{"compound": "polar orthorhombic (Pca21) HfO2 with Mg on 6.25% of the cation sites and compensating vacancies on 3.12% of the O sites", "system": "relaxed lattice parameters and positions (zero stress), one Hf30Mg2O62 SQS, no configurational averaging", "method": "r2SCAN+rVV10", "mass density [g/cc]": 10.036, "effective polar vibrational mode frequency [1/cm]": 306}
{"compound": "tetragonal (P42/nmc) Hf0.5Zr0.5O2 with La on 12.5% of the cation sites, Ge on 6.25% of the cation sites and compensating vacancies on 3.12% of the O sites", "system": "stress-free, one quasi-random Hf13Zr13La4Ge2O62 cell", "method": "r2SCAN+rVV10", "remark": "the tetragonal cell is distorted, and is tetragonal only on average; the atoms moved further after the cell was relaxed, which leaves some stress", "mass density [g/cc]": 7.821, "effective polar vibrational mode frequency [1/cm]": 263}
{"compound": "(Si, Ti) co-doped monoclinic HfO2 (P21/c) with 3.12% Si and 3.12% Ti on the cation sites", "system": "relaxed lattice parameters and positions (zero stress), one Hf30SiTiO64 SQS, no configurational averaging", "method": "r2SCAN+rVV10", "mass density [g/cc]": 9.844, "effective polar vibrational mode frequency [1/cm]": 343}
{"compound": "monoclinic (P21/c) ZrO2 with Gd on 6.25% of the cation sites and compensating vacancies on 1.56% of the O sites", "system": "clamped to the polar phase's (001) plane at +3% biaxial strain, in its own lowest orientation, one quasi-random Zr30Gd2O63 cell", "method": "r2SCAN+rVV10", "mass density [g/cc]": 5.827, "effective polar vibrational mode frequency [1/cm]": 335}
{"compound": "tetragonal (P42/nmc) HfO2 with Mg on 3.12% of the cation sites and compensating vacancies on 1.56% of the O sites", "system": "clamped to the polar phase's (001) plane at -1% biaxial strain, in its own lowest orientation, one quasi-random Hf31MgO63 cell", "method": "r2SCAN+rVV10", "remark": "the tetragonal cell is distorted, and is tetragonal only on average", "mass density [g/cc]": 10.387, "effective polar vibrational mode frequency [1/cm]": 264}
{"compound": "Be/Si co-substituted wurtzite AlN with cation-site fractions of 4.17% Be and 4.17% Si", "system": "relaxed lattice parameters and positions (zero stress), one Al44Be2Si2N48 SQS, no configurational averaging", "method": "r2SCAN+rVV10", "mass density [g/cc]": 3.276, "effective polar phonon frequency perpendicular to c [1/cm]": 674, "effective polar phonon frequency for E ∥ c [1/cm]": 620}
{"compound": "Ba-doped tetragonal (P42/nmc) HfO2 with Ba on 3.12% of cation sites and compensating vacancies on 1.56% of O sites", "system": "in-plane lattice fixed to the polar phase's (001) plane at -1% biaxial strain, most stable orientation of this phase, one Hf31BaO63 special quasirandom structure", "method": "r2SCAN+rVV10", "remark": "the tetragonal cell is distorted, and is tetragonal only on average", "mass density [g/cc]": 10.456, "effective polar vibrational mode frequency [1/cm]": 239}
{"compound": "Lu-substituted m-phase Hf0.5Zr0.5O2 (P21/c) with a Lu cation fraction of 6.25% and a compensating O-vacancy fraction of 1.56%", "system": "in-plane lattice fixed to the polar phase's (001) plane at -2% biaxial strain, most stable orientation of this phase, one Hf15Zr15Lu2O63 special quasirandom structure", "method": "r2SCAN+rVV10", "mass density [g/cc]": 8.277, "effective polar vibrational mode frequency [1/cm]": 363}
{"compound": "Al5Mo", "space_group": "R-3c", "system": "site-exchange disorder, long-range order parameter S = 0.74, with 1 fully ordered and 0 fully disordered", "method": "GGA-PBEsol", "ρ [g/cc]": 4.17, "relative volume difference from the pristine crystal with the same number of sites (uncertain by 0.5 percentage points or more) [%]": 1.0}
{"compound": "HfSi2 in the amorphous state", "system": "rapidly cooled from the liquid state", "method": "GGA-PBEsol", "remark": "a learned potential made the glass", "mass density [g/cc]": 7.90, "volume change from the Cmcm crystal with as many atoms (uncertain by 0.5 points or more) [%]": 3.5}
{"compound": "monoclinic (P21/c) HfO2 with C on 6.25% of the cation sites", "system": "stress-free, one quasi-random Hf30C2O64 cell", "method": "r2SCAN+rVV10", "mass density [g/cc]": 9.669, "effective polar vibrational mode frequency [1/cm]": 358}
{"compound": "HfN", "space_group": "Fm-3m", "system": "randomly distributed H_N substitutional defects, 5.8 defects per 100 lattice sites, i.e. 12% of the N sublattice", "method": "GGA-PBEsol", "ρ [g/cc]": 14.0, "relative volume difference from the pristine crystal with the same number of sites (uncertain by 0.5 percentage points or more) [%]": -0.1}